DFT results

alpha-Al2O3 (space group R-3c), Sb on Al's site, charge -1, spin 1/2, about C3 symmetry, nucleus: Al with 6 O at 1.88 to 2.00 Å, 3.17 Å from the atom with the most spin | r2SCAN on HSE06 geometries | ²⁷Al quadrupolar coupling constant: 2.44 MHz | atomic spin population (Voronoi partitioning): 0.025 electrons
AlN, H-vacancy pair (H_{i}–V_{Al}), charge +1, spin 3/2, about Cs symmetry, nucleus: Al with 4 N at 1.87 to 1.90 Å, 1.9 Å from the atom with the most spin, mean of 2 alike | r2SCAN on HSE06 geometries (remark: a state with opposed spins is lower; the ground state is unsure) | ²⁷Al quadrupolar coupling constant: 4.73 MHz | atomic spin population (Voronoi partitioning): -0.001 electrons
HfZrO4 (space group Pc), Al on the Hf site (Al_{Hf}), polar orthorhombic phase, Hf and Zr in alternate (001) planes, charge +1, spin 1, about C1 symmetry, nucleus: Al with 5 O at 1.84 to 1.94 Å, part of the defect, 1.94 Å from the atom with the most spin | PBEsol on HSE06 geometries (remark: a lower, rearranged state exists) | ²⁷Al quadrupolar coupling constant: 4.95 MHz | atomic spin population (Voronoi partitioning): -0.008 electrons